Within r2SCAN, BiIrTe (space group Pmn2_1) is found to have a volume of 24.6 Å³ per atom. Within r2SCAN, CuMnCr2O6 (space group P1) is found to have a density of 5.51 g/cm³, an energy above competing phases of 26 meV/atom, a cohesive energy of 5.06 eV/atom and a states at Fermi level of 0.10 per eV per atom. Within r2SCAN+U, CoScAc2O6 (space group Fm-3m) is found to have a magnetic moment of 0.00 μB per atom. Within GW (G₀W₀@r2SCAN), TaOF3 (tantalum oxytrifluoride) (space group P2_1) (start: r²SCAN) is found to have a calculated band gap of 7.27 eV. Within r2SCAN+rVV10, Na2Ti2TeO8 (space group Pnnm) is found to have a magnetic moment of 0.00 μB per atom. Within r2SCAN, GdAl2C2 (space group P-3m1) is found to have a formation energy of -0.39 eV per atom. FeMoCl6 (space group P-62m) was studied in r2SCAN+U+rVV10, where its magnetic moment equals 0.00 μB per atom. Mn6Ni16Si7 (space group Fm-3m) was studied in r2SCAN, where its density equals 7.25 g/cm³. ThTiSi (space group P4/nmm) was studied in r2SCAN+rVV10, where its formation energy equals -0.63 eV per atom. Within r2SCAN, Rb6Fe2Ge5As7 (space group Cm) is found to have a volume of 27.7 Å³ per atom. beta-sodium ferrite (transition: Néel) was studied in r2SCAN+U fit to orders, where its Curie-Weiss temperature by the fit to orders equals -1175 K, its magnon bandwidth by the fit to orders equals 117 meV and its magnon speed by the fit to orders equals 35.6 km/s. BaSb (space group Pnma) was studied in PBE, where its density equals 5.34 g/cm³, its energy above competing phases equals 149 meV/atom, its cohesive energy equals 3.15 eV/atom and its states at Fermi level equals 1.33 per eV per atom.